First-principles data

compound; space group; case; functional; result
monoclinic caesium hydrogen sulphate; -; -1.6% [100] uniaxial strain; DFT (PBEsol); "longest H bond length in the first coordination shell 1.077 Å; ⟨ε⊥⟩ 0.372 %"
kieserite-type H2CoSeO5; -; (001) biaxial strain, ε = -3%; DFT (PBE); "longest H bond length in the first coordination shell 1.004 Å; out-of-plane strain ε⊥ for the (001) orientation 2.110 %"
tsumgallite (HGaO2); -; -0.75% [010] uniaxial strain; DFT (PBEsol); "longest H bond length in the first coordination shell 1.043 Å; ⟨ε⊥⟩ 0.185 %"
divanadium hydride; #12; (001) biaxial strain, ε = +3%; DFT (PBE); "longest H bond length in the first coordination shell 1.799 Å; out-of-plane strain ε⊥ for the (001) orientation -2.661 %"
metatelluric acid; #19; (001) biaxial strain, ε = -1.5%; r²SCAN+D3(BJ); "longest H bond length in the first coordination shell 1.008 Å; out-of-plane strain ε⊥ for the (001) orientation 1.806 %"
Li2H2SeO5; #4; -1.6% [001] uniaxial strain; DFT (PBEsol); "longest H bond length in the first coordination shell 0.996 Å; ⟨ε⊥⟩ 0.476 %"
Mg4H7F; #38; -; DFT (PBEsol); longest H bond length in the first coordination shell 1.963 Å
cotunnite-type SrH2; Pnma; -3.6% biaxial strain in the (001) plane; DFT (PBE); "longest H bond length in the first coordination shell 3.030 Å; out-of-plane strain ε⊥ for the (001) orientation 2.250 %"
MgHgH3F; Amm2; at 4 GPa; DFT (PBEsol); "longest H bond length in the first coordination shell 2.046 Å; change in cell volume -7.870 %"
delta-H3AlO3; -; (001) biaxial strain, ε = +2%; DFT (PBE); "longest H bond length in the first coordination shell 0.999 Å; out-of-plane strain ε⊥ for the (001) orientation -0.372 %"
Co2ZrSnH6; Amm2; +0.8% biaxial strain in the (001) plane; DFT (PBEsol); "longest H bond length in the first coordination shell 1.742 Å; out-of-plane strain ε⊥ for the (001) orientation -0.769 %"
HFeO2; P-1; at 6 GPa; DFT (PBEsol); "longest H bond length in the first coordination shell 1.196 Å; change in cell volume -3.726 %"